We ran PET-OMAD-S (machine-learned potential) on Mo3WO12 (space group Pm) and found that its highest zone-centre vibration of the computed cell is 1004 cm⁻¹.
When orthorhombic KRbCl2F2 (space group Cmcm, #63) is calculated with DFT-HSE06, the highest zone-centre vibration of the computed cell is 488.2 cm⁻¹ and the energy of mixing from RbClF and KClF in the I4/mmm structure is 5.012 meV/atom.
We ran DFT-PBEsol on rhombohedral Ce2TiAlO6 (space group R-3, #148) and found that its highest zone-centre vibration of the computed cell is 722.0 cm⁻¹ and its largest spin moment on one atom is 0.964 μB.
When monoclinic ordered Na0.75Li1.25S (space group Pm, #6) is calculated with DFT-HSE06, the highest zone-centre vibration of the computed cell is 487.1 cm⁻¹.
When rocksalt-derived Mg2NbN3 (space group C2/m, #12) is calculated with DFT-PBEsol, the highest zone-centre vibration of the computed cell is 689.7 cm⁻¹.
We ran SevenNet-l3i5 (machine-learned potential) on monoclinic Ti4S3O3 (space group C2, #5) and found that its highest zone-centre vibration of the computed cell is 479.0 cm⁻¹.
When monoclinic ordered RuAl2.25In0.75 (space group P2/m, #10) is calculated with DFT-r2SCAN, the highest zone-centre vibration of the computed cell is 408.0 cm⁻¹.
When B2 AlCo is calculated with PET-OMat-S (machine-learned potential), the highest zone-centre vibration of the computed cell is 382.9 cm⁻¹.
When tetragonal cadmium(II) fluoride (CdF2) (space group P4_2/mnm, #136) is calculated with DFT-PBEsol, the highest zone-centre vibration of the computed cell is 449.9 cm⁻¹.
We ran DFT-HSE06 on hexagonal Ta2NbSn3Se6 (space group P-62m, #189) and found that its highest zone-centre vibration of the computed cell is 312.1 cm⁻¹.
We ran HSE06+D3 on orthorhombic Lu2Sc2S4Br3Cl (space group Fmm2, #42) and found that its highest zone-centre vibration of the computed cell is 355.6 cm⁻¹ and its energy of mixing from LuScS2Br2 and LuScS2Cl2 in the Pmm2 structure is 2.520 meV/atom.
When cubic Be4SO3 (space group P-43m, #215) is calculated with r2SCAN+D4, the highest zone-centre vibration of the computed cell is 973.0 cm⁻¹.
We ran optB88-vdW on cubic ordered AlSb0.75P0.25 (space group P-43m, #215) and found that its highest zone-centre vibration of the computed cell is 353.1 cm⁻¹.
We ran MACE-MPA-0 (machine-learned potential) on cubic ordered K1.5Li0.5O (space group Pn-3m, #224) and found that its highest zone-centre vibration of the computed cell is 318.3 cm⁻¹.
We ran PET-OMat-S (machine-learned potential) on AlBAs2 (space group Pmn21) and found that its highest zone-centre vibration of the computed cell is 594.0 cm⁻¹.
When monoclinic Sb2SSe2 (space group C2/m, #12) is calculated with DFT (LDA), the highest zone-centre vibration of the computed cell is 219.3 cm⁻¹.